* Pt3Ti2NiAl9 (space group R3): DFT-LDA calculated energy band gap 0.00 eV